Crystal  Space group  System  Theory  Remark  Result
Si  Fd$\bar{3}$m  brittle cleavage on a (111) plane containing an interstitial hydrogen layer, 7.8 H per nm² or 1 per primitive cell of the plane, neutral cell, cut between atomic planes 2.36 Å apart  r²SCAN  the guests' form in the crystal is probably only metastable; on a k-mesh that may miss the band edges  calculated E$_g$ with the two halves rigidly pulled apart by 2.2 Å 0.57 eV
Σ51 (551)[1-10] symmetric tilt grain boundary in rock-salt MgO  -  -  HSE06  from thin grains and few k-points, so it can be tenths of an eV off; a lower structure may exist  calculated band-gap energy 4.92 eV; highest occupied level relative to the bulk valence band maximum 0.09 eV; lowest empty level referenced to the bulk CBM -1.52 eV